Calculated properties

- monoclinic radium actinium silver sulfide RaAcAgS3 (C2/m, No. 12): r2SCAN+rVV10 Ag 4d PDOS per atom integrated over occupied states 9.9, centre of gravity of the occupied Ag 4d states with respect to the top of the valence band -2.92 eV, Ac 6d PDOS per atom integrated over occupied states 1.9, Ac 5f PDOS per atom integrated over occupied states 0.5, centre of gravity of the occupied Ac 5f states with respect to the top of the valence band -2.58 eV, S 3p PDOS per atom integrated over occupied states 5.0
- In3Ga7Sn2 (P2/m): r2SCAN meta-GGA Ga 4p PDOS per atom integrated over occupied states 1.9, centroid of the occupied Ga 4p PDOS (EF = 0) -3.74 eV, Sn 5s PDOS per atom integrated over occupied states 1.4, centroid of the occupied Sn 5s PDOS (EF = 0) -6.68 eV, Sn 5p PDOS per atom integrated over occupied states 2.3, centroid of the occupied Sn 5p PDOS (EF = 0) -3.17 eV